Task: estimate the HSE06 on r²SCAN geometries result for a Ga atom (bonded to 4 O; 3.52 Å from the defect) at an O vacancy (charge 0; the missing O was bonded to 2 In and 1 Ga; nearest metals In at 1.6 Å, Ga at 1.8 Å, In at 2.7 Å, Ga at 3.0 Å and Ga at 3.3 Å) in a-InGaO (In:Ga = 1:2) (remark: such values missed their lab check; a learned potential made the glass).
Answer: quadrupole coupling C_Q of ⁷¹Ga 16.2 MHz

Task: estimate the LAK on r²SCAN geometries result for a Ga atom (bonded to 4 O; 3.56 Å from the defect) at an O vacancy (charge +2; the missing O was bonded to 2 Ga and 1 Zn; nearest metals Zn at 2.2 Å, Ga at 2.7 Å, Ga at 3.3 Å, Ga at 3.5 Å and Zn at 3.5 Å) in a-GaZnO (Ga:Zn = 2:1) (remark: such values missed their lab check; a learned potential made the glass).
Answer: quadrupole coupling C_Q of ⁷¹Ga -11.9 MHz

Q: What does r²SCAN give for a Ga atom (bonded to 4 O at 1.81 to 1.88 Å) in amorphous Ga-Zn oxide (Ga:Zn = 5:1) (defect-free, quenched sample 3) (remark: such values missed their lab check; a learned potential made the glass)?
A: The quadrupole coupling C_Q of ⁷¹Ga is 24.0 MHz and the field-gradient asymmetry η is 0.62.

Q: What does r²SCAN give for a Ga atom (with a share of the trapped electrons; neighbours O at 1.91, 1.95 and 2.01 Å; nearest metal Ga at 2.45 Å; 1.63 Å from the defect) at an O vacancy with one H 2.5 Å away (charge -1; as H on metal; the missing O was bonded to 3 Ga; the metals nearest to the vacant site are Ga at 1.1 Å, Ga at 1.6 Å, Ga at 2.5 Å, Ga at 3.1 Å and Ga at 3.4 Å) in amorphous Ga2O3 (a-Ga2O3) (remark: such values missed their lab check; a learned potential made the glass; metals trap two of the electrons)?
A: The quadrupole coupling C_Q of ⁷¹Ga is -26.6 MHz and the field-gradient asymmetry η is 0.43.

Q: What does r²SCAN give for a Ga atom (bonded to 4 O at 1.84 to 1.88 Å) in amorphous In-Ga-Zn oxide (In:Ga:Zn = 1:4:1) (defect-free, quenched sample 6) (remark: such values missed their lab check; a learned potential made the glass)?
A: The quadrupole coupling C_Q of ⁷¹Ga is -8.8 MHz and the field-gradient asymmetry η is 0.34.

Task: estimate the HSE06 on r²SCAN geometries result for a Ga atom (bonded to 5 O at 1.82 to 2.15 Å) in a-InGaO (In:Ga = 1:5) (quenched, defect-free, sample ID 4) (remark: such values missed their lab check; a learned potential made the glass).
Answer: quadrupole coupling C_Q of ⁷¹Ga -26.7 MHz